Computed values

Calculations on Ba$_4$I$_5$P (C2/m) with GGA-PBEsol (remark: doubtful) yield an average electron effective mass of 0.51 m₀.
With WC, we obtain for Ga substituting for Zn in Li2ZnSi (P-3m1) (1 in 18) (remark: doubtful: it includes the strain energy of another functional's geometry) a ΔE$_{sub}$ of 0.15 eV.
With r²SCAN, we obtain for the (10$\bar{1}$0) facet of AgCa$_3$Ga$_3$Sn$_2$ (P$\bar{6}$2m) (t$_{film}$ = 12.5 Å) a surface energy per unit area of 0.79 J m⁻².
Calculations on CIrV$_2$ (P6$_3$/mmc) with r²SCAN yield a D(E) averaged from about 0.2 eV below to about 0.2 eV above E$_F$ of 0.575 states/eV per atom.
Calculations on a neutral oxygen vacancy defect (next to 2 Zr) in Ba$_2$O$_6$SnZr (P4/mmm) (relative to the pure elements, supercell of 30 atoms) with r2SCAN+D3(BJ)-ATM (remark: doubtful: it includes the strain energy of another functional's geometry) yield a defect formation energy of 7.15 eV.
With GGA-PBEsol, we obtain for a neutral zinc vacancy defect (site 2 of 4) in S$_6$SeZn$_7$ (Imm2) (relative to the pure elements, supercell of 28 atoms) a defect formation energy of 4.09 eV.
Calculations on a neutral nickel-on-selenium antisite in a sheet of Ni$_5$Se$_2$Si (relative to the pure elements, supercell of 32 atoms) with LDA (remark: doubtful: it includes the strain energy of another functional's geometry) yield a defect formation energy of 3.40 eV.
Calculations on substitutional iridium on the magnesium site in post-perovskite magnesium metagermanate (1 of 6 replaced) with LAK yield a net spin magnetisation per cell of 1 μB and a maximum local spin moment of 0.763 μB.
Calculations on the (1 0 0) facet of BaBiSbZn (I4/mmm) (t$_{film}$ = 11.3 Å) with r²SCAN yield a surface energy per unit area of 0.56 J m⁻².
Calculations on the (11$\bar{2}$0) facet of B$_4$HfTa (P6/mmm) (t$_{film}$ = 4.7 Å) with r2SCAN+SOC yield a calculated band-gap energy of 0.00 eV.
Calculations on the (0001) facet of Ca$_3$InN$_3$ (P6$_3$/m) (t$_{film}$ = 5.0 Å) with HISS+SOC yield a calculated band-gap energy of 2.39 eV.
Calculations on substitutional bromine on the tellurium site (next to 2 Sb and 1 Y) in K$_2$SbTe$_4$Y (P2/m) (1 of 16 replaced) with r²SCAN yield a unit-cell edge length a of 7.827 angstrom, a b of 4.567 angstrom, a c of 8.489 angstrom, a mean dopant–neighbour distance over the 3 closest atoms of 3.145 angstrom and a relative variation of the volume per atom of 0.674 %.
With r2SCAN+rVV10, we obtain for substitutional vanadium on the scandium site (14-fold site) in OSc$_4$ (C2/c) (1 of 24 replaced) a D(E) averaged from about 0.4 eV below to about 0.4 eV above E$_F$ of 0.814 states/eV per atom, a spin polarisation in the vicinity of the Fermi level of -4.08 %, a net spin magnetisation per cell of 0.117 μB and a maximum local spin moment of 1.922 μB.
Calculations on a neutral oxygen vacancy defect in BaFeO$_6$Te (P312) (relative to the pure elements, supercell of 27 atoms) with SCAN+rVV10 (remark: doubtful: it includes the strain energy of another functional's geometry) yield a defect formation energy of 2.86 eV.
With HSE, we obtain for a neutral tin interstitial in CaIrSn$_3$ (I4mm) (25-atom supercell) a D(E) averaged from about 0.4 eV below to about 0.4 eV above E$_F$ of 0.297 states/eV per atom.
With GGA-PBEsol, we obtain for substitutional potassium on the lanthanum site in Ir$_3$LaPt$_2$ (P6/mmm) (1 of 6 replaced) a D(E) averaged from about 0.4 eV below to about 0.4 eV above E$_F$ of 0.879 states/eV per atom.